DFT results

PET-MAD, by classical dynamics run on HfMgF6 in Fm-3m, element: Mg, temperature: 900, vacancies: 2 (remark: an upper limit) finished: log10 of the Mg tracer diffusion coefficient (or its upper bound) at 900 K with 2% Mg vacancies, from MD with a universal interatomic potential = -7.57 cm²/s, log₁₀ Mg-ion conductivity (or upper bound) at 900 K with 2% Mg vacancies from MD with a universal interatomic potential = -2.76 S/cm